DFT results

compound  symmetry  system  functional  remark  result
amorphous InGaZnO4 with a low mass density of 4.75 g cm⁻³  -  O atom (bonded to 1 Ga and 2 Zn; 3.75 Å from the defect) at an O vacancy holding two H (charge +2; as one H on metal and a hydroxyl; the missing O was bonded to 1 Ga and 2 Zn; nearest metals Ga at 1.8 Å, Zn at 2.5 Å, Zn at 2.8 Å, In at 3.1 Å and Ga at 3.7 Å)  r2SCAN  not checked against measurements; a learned potential made the glass; without the cell's charged background, about 0.2 eV higher per unit of positive charge; with the core hole its sign may differ  initial-state chemical shift of the O 1s binding energy from its mean in the defect-free film -0.14 eV; defect-induced initial-state shift in the O 1s binding energy of the same atom 0.26 eV
amorphous In-Ga-O with In:Ga = 1:1  -  O atom (bonded to 2 In and 1 Ga; 2.71 Å from the defect) at an O vacancy holding one H (charge +1; as H on metal; the missing O was bonded to 1 In and 2 Ga; nearest metals Ga at 1.8 Å, Ga at 2.2 Å, In at 2.5 Å, Ga at 2.8 Å and In at 3.6 Å)  HSE06 on r²SCAN geometries  such values missed their lab check; a learned potential made the glass  ¹⁷O quadrupolar coupling constant C_Q 5.52 MHz
solid Zr(acac)3(OiPr)  -  molecular crystal, space group Pna21, 4 formula units per primitive cell  rev-vdW-DF2  -  mean distance between bonded zirconium and oxygen atoms 2.163 Å; shortest intermolecular d(C···H) 2.71 Å; shortest intermolecular d(O···H) 2.47 Å; shortest intermolecular H···H distance 2.29 Å; shortest intermolecular d(Zr···C) 4.16 Å
amorphous In-Zn-O with In:Zn = 2:1  -  O atom (neighbours In at 2.14 Å (which has 4 O), In at 2.16 Å (5 O), In at 2.24 Å (5 O), In at 2.43 Å (6 O); 3.0 Å from the defect) at an O vacancy (charge +1; the missing O was bonded to 3 In; nearest metals In at 1.8 Å, In at 2.3 Å, In at 3.4 Å, In at 3.6 Å and In at 3.7 Å)  r2SCAN  a learned potential made the glass; it may ionize in a larger cell; this form is never the stable one in HSE06  s contribution to the local spin moment in the PAW sphere 0.007 electrons; p-orbital spin population in the atom's PAW sphere 0.060 electrons
β-Ga2O3 (C2/m) with Ta on 4.17% of the Ga sites (1.6×10²¹ cm⁻³)  -  periodic array of neutral dopants, site beside 6 O, at the undoped r2SCAN lattice, no spin-orbit coupling  LAK on r²SCAN geometries  the same calculation in HSE06 missed its lab check  theoretical Δ(E_C − E_V) of the pristine host with the same density n of jellium-compensated electrons -0.009 eV; shift of the absorption edge to higher energy in the dopant-free host with the same number of extra electrons in jellium 1.345 eV; m*_opt (undoped host + jellium, same electron concentration) 0.482 mₑ; unscreened plasma energy E_p of the undoped host with an equal conduction-electron density on a uniform positive background 2.13 eV
antimonselite (antimony(III) selenide)  -  B on the Sb site (BSb), Wyckoff position 4c, coordinated by 6 Se at an average distance of 2.95 Å, most favourable growth conditions, Δμ_B = -0.44 eV and Δμ_Sb = -0.67 eV relative to the elemental phases  r²SCAN+rVV10 with HSE06 band edges  not checked against measurements  defect formation energy at the valence band maximum (q = 0) 0.91 eV; formation energy with the Fermi level at midgap 0.91 eV
amorphous oxide with a metal composition of In:Ga:Zn = 1:1:4  -  O atom (bonded to 4 Zn; 3.29 Å from the defect) at interstitial H (charge +1; as a hydroxyl; nearest metals Zn at 2.5 Å, Zn at 2.5 Å, Zn at 2.6 Å, Zn at 2.7 Å and Ga at 3.2 Å)  r2SCAN  not checked against measurements; a learned potential made the glass; without the cell's charged background, about 0.2 eV higher per unit of positive charge; with the core hole its sign may differ  initial-state chemical shift of the O 1s binding energy from its mean in the defect-free film 0.12 eV; defect-induced initial-state shift in the O 1s binding energy of the same atom 0.12 eV
one Au atom on free-standing monolayer 1H-WS2 with a vacancy of one W and three of its S neighbours (cut from the upper face)  -  where it lands from below  r²SCAN+rVV10  this method missed its lab check  out-of-plane position relative to the sheet centre plane -2.00 Å
amorphous oxide with a metal composition of In:Ga:Zn = 5:1:6  -  12 non-hydroxyl O atoms (those within 4 Å of the defect) at interstitial H (charge +1; as a hydroxyl; nearest metals In at 2.5 Å, In at 2.7 Å, In at 2.7 Å, Zn at 2.8 Å and Zn at 3.0 Å)  r2SCAN  not checked against measurements; a learned potential made the glass; without the cell's charged background, about 0.2 eV higher per unit of positive charge  mean O 1s ΔBE (initial state, same atoms, defective minus defect-free) 0.03 eV
gaseous HfCl2(OH)  -  name: dichloro(hydroxo)hafnium  PBE0-D3(BJ)//ωB97X-D3(BJ)  not checked against measurements  vertical ionization energy 7.64 eV; adiabatic IE 7.33 eV; electron affinity at the fixed neutral geometry 0.84 eV; EA (adiabatic) 0.96 eV; vertical detachment energy of the anion 1.25 eV
clean W(110)  -  MoF6 adsorbed on a full inhibitor layer of bis(dimethylamino)dimethylsilane (bound by SiMe2(NMe2)2 → SiC4H12N* + C2H6N*; 1.3 per nm²), 1.48 nm² of surface per supercell  r²SCAN+rVV10  -  closest F···W contact, F of the molecule to W of the surface 2.08 Å; precursor Mo height above the top non-hydrogen atom of the undisturbed layer -0.1 Å; Bader net charge of the adsorbate -1.81 e
InMe3 adsorbed on TiN(111), with a full layer of O in the places of the next N  -  associative (non-dissociative) adsorption at 1.08 nm⁻²  r²SCAN+rVV10  not checked against measurements; an idealized termination; at best metastable, as a reacted form is lower in r2SCAN+rVV10  adsorption energy (negative if bound) -0.67 eV
an interstitial O2 molecule in amorphous In-Ga-Zn oxide (In:Ga:Zn = 5:1:3)  -  at a site beside a void where it rests at charge 0 as a triplet O2 molecule, with O bonded to no metal, and O bonded to no metal  HSE06 (relaxed in HSE06)  a learned potential made the glass; not checked against measurements, and a related check on crystals missed; one site in one model  acceptor level (0/-) below E_c 0.44 eV
gallium mononitride  -  N self-interstitial (N_i), q = 0, point group Cs  RPBE at r²SCAN's lattice  -  d(N–N) at the defect 1.355 Å
Al3Sc  Pm-3m  Al vacancy at the coherent twin boundary on (111), a mirror twin  PBEsol on rescaled r²SCAN geometries (VASP)  not checked against measurements  segregation energy at the site closest to the fault plane (negative = bound) -0.137 eV
rhombohedral lanthanum aluminum oxide  -  vacant O site paired with a vacant O site (VO–VO), lowest-energy configuration for each charge state  HSE06  rough, as the host's stress is far from linear; the supercell may bias an open shell's anisotropy; not checked against measurements  slope of defect formation energy vs. (001) biaxial tensile strain, charge state +1, Fermi level at VBM 20 meV/%; strain sensitivity of the defect formation energy under [100] uniaxial tensile stress, signed minimum over orientations (q = +1, Fermi level at VBM) -2 meV/%; strain coefficient of the formation energy (tension positive) for uniaxial loading along [100] with free lateral relaxation, most positive over orientations, charge +1, Fermi level at E_V 12 meV/%
AlH3I adsorbed on Al-terminated Al3Ti(110)  -  -  r²SCAN+rVV10//rev-vdW-DF2  the same calculation in rev-vdW-DF2 missed its lab check; some starts fell apart, so it may be short-lived  formation energy referenced to solid Al and gas-phase HI and H2 -2.34 eV
the second intermediate in the aqueous cleavage of the Si-N bond of Si(NHSiH3)3-NH2 (a cluster model of silicon nitride) by OH⁻ with N(CH3)4⁺  -  3 further explicit waters, etchant at 1 mol/L, its parts already together, associative path; at this point: adduct  ωB97M-V/SMD//B3LYP-D4  -  Wiberg bond index of the Si–N bond to the leaving group 0.32; IAO atomic charge at the Si centre 1.71 e; IAO charge on the leaving N -0.76 e; Wiberg bond index (WBI) for the new Si-O bond 0.73
In substituting for one Ru atom at a depth of 4.2 Å in Ru(0001)  -  -  BEEF-vdW on rescaled rev-vdW-DF2 geometries  the same calculation in rev-vdW-DF2 missed its lab check on pure metals  In-on-Ru defect formation energy E_f (chemical potentials: gas-phase InH3 − 3/2 H2 for In, elemental solid for Ru) -0.98 eV
the gas-phase dissociation SiF3(OPh) → SiF3 + OPh  -  -  ωB97M-V//ωB97X-D3(BJ)  not checked against measurements  bond dissociation energy (BDE) at 0 K 4.60 eV
an isolated pair of neutral Ga and Tc atoms  -  lowest electronic state found, relative to the separate atoms  scalar-relativistic LDA  not checked against measurements  interaction energy ΔE_int at 0.3 Å 8416.0 eV; interaction energy ΔE_int at 0.35 Å 5655.0 eV; interaction energy ΔE_int at 0.4 Å 3909.5 eV; interaction energy ΔE_int at 0.45 Å 2804.5 eV; interaction energy ΔE_int at 0.5 Å 2061.1 eV; interaction energy ΔE_int at 0.6 Å 1079.3 eV
amorphous SiO2 with 4.1 OH per nm²  -  trimethylgallium adsorbed, 1.45 nm² cell  HSE06-D3(BJ)//r²SCAN+rVV10  not checked against measurements; one patch of a glass that a learned potential made; the slab has a lower form  adsorption energy of the intact molecule, negative when bound -0.73 eV
amorphous oxide with a metal composition of In:Ga:Zn = 1:4:1  -  O atom (bonded to 2 Ga and 1 Zn; 3.46 Å from the defect) at an O vacancy holding two H (charge 0; as two H on metals; the missing O was bonded to 3 Ga; nearest metals Ga at 1.8 Å, Ga at 2.0 Å, Ga at 2.4 Å, Ga at 2.8 Å and Zn at 3.2 Å)  r2SCAN  not checked against measurements; a learned potential made the glass; with the core hole its sign may differ  initial-state chemical shift of the O 1s binding energy from its mean in the defect-free film -0.40 eV; defect-induced initial-state shift in the O 1s binding energy of the same atom 0.00 eV
amorphous Al2O3 surface bearing 7.2 OH groups per nm²  -  reaction O-H* + MoO2Cl2 → O-MoO2Cl* + HCl at a full inhibitor layer of chlorotrimethylsilane (bound by SiMe3Cl + H* → SiC3H9* + HCl; 2.7 per nm²), 10 Pa gas pressure, 1.11 nm² cell  transition-state theory on rev-vdW-DF2//r²SCAN+rVV10  not checked against measurements; one patch of a glass that a learned potential made; the slab has a lower form; with estimated vibrations  Arrhenius activation energy referenced to the adsorbed state at 400 °C 0.84 eV; log10 of the forward rate constant from the adsorbed state (s⁻¹) at 400 °C 7.0; common logarithm of the rate coefficient for the reverse process (per second) at 400 °C 8.7; log10 of the reactive sticking probability at 400 °C -8.0
hydroxylated rutile SnO2(110), with 4.7 terminal OH and 4.7 bridging OH per nm²  -  Cl atom (in ClMoO2; bonded to Mo) of the adsorbed product of the step O-H* + MoO2Cl2 → O-MoO2Cl* + HCl, at a coverage of 0.78/nm²  r²SCAN ΔSCF on r²SCAN+rVV10 geometries  not checked against measurements; the product may have lower forms  ΔBE(Cl 2p3/2) vs. Cl bonded to Mo in MoO2Cl2(g) -2.27 eV; initial-state component of the Cl 2p3/2 binding energy shift with respect to Cl bound to Mo in gaseous MoO2Cl2 -1.28 eV; final-state contribution to the Cl 2p3/2 core-level shift relative to Cl bonded to Mo in gas-phase MoO2Cl2 -0.99 eV
pristine RuAl(110)  -  surface Al atom (bonded to 6 Ru and 2 Al, and to F of the adsorbate; level with the adsorbate-free surface's top heavy atom; one of 2 alike) beside reacted CF3 (split into CF (on Ru) and 2 × F (on Al and Ru)), at a coverage of 1.00/nm²  PBEsol ΔSCF on r²SCAN+rVV10 geometries  its lab check passed, but had no case like this; its calibration, in a metal, may not carry over; other products may be lower  E_B(Al 2p3/2) (E_F = 0, calibrated to one experimental line) 72.48 eV
clean Mo(110)  -  reaction Mo(cht)(CO)3 → Mo(cht)(CO)2* + CO* (Mo(cht)(CO)3 = tricarbonyl(cycloheptatriene)molybdenum) at a full inhibitor layer of pyridine (bound by pyridine → C5H4N* + ½ H2; 4.6 per nm²), 1.54 nm² of surface per supercell  optB88-vdW//r²SCAN+rVV10  not checked against measurements; a spectator ligand has slipped on or left its metal; from a constrained structure, not a true saddle; the inhibitors move aside, over an unknown barrier; the top may be a constrained point on the way into the layer  saddle-point energy relative to the isolated reactants 2.73 eV; ΔE‡ shift of the TS level by the inhibitor (inhibited − uninhibited, best site on each) 7.38 eV
F at the Cu(111)/bcc Ta(110) coincidence interface  -  1 solute per 0.78 nm², 14:10 surface unit cell match, twist angle 10.2°, Ta strain 3.1% and -2.7%  r2SCAN  not checked against measurements; an idealized interface, with no sites tried inside the Ta  impurity segregation energy from substitutional solution in bulk copper, energetically most favourable site (negative if bound) -1.64 eV
lanthanum and cerium co-doped monoclinic Hf0.5Zr0.5O2 (P21/c) on 6.25% and 3.12% of cation sites respectively, with 1.56% of O sites vacant for charge compensation  -  relaxed lattice parameters and positions (zero stress), one Zr15Hf14La2CeO63 SQS, no configurational averaging  r2SCAN  not checked against measurements  average high-frequency dielectric constant ε_∞ 4.77
CH3CH2CH2CH3* ⟶ CH3CH2CH2CH2* + H* at the Al-terminated (110) facet of γ-phase TiAl  -  -  harmonic transition-state theory on rev-vdW-DF2  this method missed its lab check on barriers  log₁₀ of the forward rate constant k_f (s⁻¹) at 200 °C -2.6; log₁₀ of the forward rate constant k_f (s⁻¹) at 300 °C -0.1; log₁₀ of the forward rate constant k_f (s⁻¹) at 400 °C 1.7; log10 of the reaction probability per incident gas molecule at 300 °C -12.8
H2O adsorbed on tetragonal SrTiO3(001) with a hydroxylated SrO termination carrying 3.3 OH shared between two Sr atoms and 3.3 lattice OH per square nanometre  -  associative (non-dissociative) adsorption at 0.83 nm⁻²  r²SCAN+rVV10  the real surface's reconstruction is left out; the surface is metastable, as it has a lower form  sum of the net atomic Bader charges over the adsorbate -0.04 e; adsorption-induced change in vacuum level, ΔE_vac -0.15 eV
a single Rh adatom on Rh(111) with Ti in a quarter of its top layer  -  -  PBEsol  the added element's arrangement is assumed  d_min(adatom–Rh) at the saddle point of the lowest-energy hopping path 2.39 Å; adatom z coordinate at the saddle point of the easiest hop, with the clean surface's topmost atom at z = 0 1.90 Å; atoms-in-molecules (AIM) charge at the saddle point of the minimum-barrier hop -0.17 e; Hirshfeld spin moment (absolute value) of the diffusing adatom at the top of the lowest hopping barrier 0.00 Bohr magnetons